DFT results

We ran r2SCAN shifted to the HSE06 gap on RhSSb (space group Pmn2<sub>1</sub>) and found that its calculated offset of the absorption onset above the band gap is 0.98 eV, its E<sub>onset</sub> (direct absorption, α = 10/μm) is 1.98 eV, its direct optical absorption coefficient α at λ = 589 nm is 16 per μm and its η<sub>max</sub> of an ideal 0.5 μm thick solar cell (direct transitions only) is 7.1 %.
We ran r2SCAN shifted to the HSE06 gap + spin-orbit coupling on K<sub>2</sub>O<sub>6</sub>PuRb<sub>2</sub> (space group C2/m) and found that its calculated offset of the absorption onset above the band gap is 0.04 eV, its E<sub>onset</sub> (direct absorption, α = 10/μm) is 4.12 eV, its direct optical absorption coefficient α at λ = 589 nm is 0.00 per μm and its η<sub>max</sub> of an ideal 0.5 μm thick solar cell (direct transitions only) is 10.2 %.
We ran r2SCAN shifted to the HSE06 gap on Cu<sub>3</sub>S<sub>3</sub>TeV (space group R3m) and found that its calculated offset of the absorption onset above the band gap is 0.51 eV, its E<sub>onset</sub> (direct absorption, α = 10/μm) is 2.36 eV, its direct optical absorption coefficient α at λ = 589 nm is 0.30 per μm and its η<sub>max</sub> of an ideal 0.5 μm thick solar cell (direct transitions only) is 14.5 %.
We ran r2SCAN+rVV10 shifted to the HSE06 gap on Rb3Ba2NpSe6 (space group C2/m) and found that its calculated offset of the absorption onset above the band gap is 0.20 eV, its E<sub>onset</sub> (direct absorption, α = 10/μm) is 1.87 eV, its direct optical absorption coefficient α at λ = 589 nm is 6.9 per μm and its η<sub>max</sub> of an ideal 0.5 μm thick solar cell (direct transitions only) is 27.9 %.
When Ag2HgGeSe2S2 (space group C2) is calculated with r2SCAN+rVV10 shifted to the HSE06 gap, the calculated offset of the absorption onset above the band gap is 0.06 eV, the E<sub>onset</sub> (direct absorption, α = 10/μm) is 2.19 eV, the direct optical absorption coefficient α at λ = 589 nm is 8.6 per μm and the η<sub>max</sub> of an ideal 0.5 μm thick solar cell (direct transitions only) is 30.9 %.
We ran r2SCAN+rVV10 shifted to the HSE06 gap on ordered Rb<sub>0.5</sub>Li<sub>0.5</sub>YSe<sub>2</sub> (space group Cmcm) and found that its calculated offset of the absorption onset above the band gap is 0.44 eV, its E<sub>onset</sub> (direct absorption, α = 10/μm) is 3.55 eV, its direct optical absorption coefficient α at λ = 589 nm is 0.00 per μm and its η<sub>max</sub> of an ideal 0.5 μm thick solar cell (direct transitions only) is 6.3 %.
We ran r2SCAN+U+rVV10 shifted to the HSE06 gap on Na2CuMnBr6 (space group P1) and found that its calculated offset of the absorption onset above the band gap is 0.05 eV, its E<sub>onset</sub> (direct absorption, α = 10/μm) is 2.74 eV, its direct optical absorption coefficient α at λ = 589 nm is 8.9 per μm and its η<sub>max</sub> of an ideal 0.5 μm thick solar cell (direct transitions only) is 25.1 %.
We ran r2SCAN+rVV10 shifted to the HSE06 gap on Cl<sub>2</sub>I<sub>4</sub>K<sub>2</sub>Tc (space group C2/m) and found that its calculated offset of the absorption onset above the band gap is 0.29 eV, its E<sub>onset</sub> (direct absorption, α = 10/μm) is 2.36 eV, its direct optical absorption coefficient α at λ = 589 nm is 0.39 per μm and its η<sub>max</sub> of an ideal 0.5 μm thick solar cell (direct transitions only) is 17.2 %.
We ran r2SCAN shifted to the HSE06 gap on As<sub>2</sub>Li<sub>4</sub>Sr (space group R-3m) and found that its calculated offset of the absorption onset above the band gap is 0.95 eV, its E<sub>onset</sub> (direct absorption, α = 10/μm) is 2.68 eV, its direct optical absorption coefficient α at λ = 589 nm is 0.00 per μm and its η<sub>max</sub> of an ideal 0.5 μm thick solar cell (direct transitions only) is 9.0 %.
We ran r2SCAN+rVV10 shifted to the HSE06 gap on WOBr4 (space group I4/m) and found that its calculated offset of the absorption onset above the band gap is 0.01 eV, its E<sub>onset</sub> (direct absorption, α = 10/μm) is 1.94 eV, its direct optical absorption coefficient α at λ = 589 nm is 26 per μm and its η<sub>max</sub> of an ideal 0.5 μm thick solar cell (direct transitions only) is 28.3 %.
When BiBrMgS<sub>2</sub> (space group C2/m) is calculated with r2SCAN shifted to the HSE06 gap + spin-orbit coupling, the calculated offset of the absorption onset above the band gap is 0.06 eV, the E<sub>onset</sub> (direct absorption, α = 10/μm) is 2.73 eV, the direct optical absorption coefficient α at λ = 589 nm is 0.00 per μm and the η<sub>max</sub> of an ideal 0.5 μm thick solar cell (direct transitions only) is 10.9 %.
We ran r2SCAN+U+rVV10 shifted to the HSE06 gap on Cs3HgMn2Br9 (space group R3m) and found that its calculated offset of the absorption onset above the band gap is 0.10 eV, its E<sub>onset</sub> (direct absorption, α = 10/μm) is 3.39 eV, its direct optical absorption coefficient α at λ = 589 nm is 0.00 per μm and its η<sub>max</sub> of an ideal 0.5 μm thick solar cell (direct transitions only) is 11.3 %.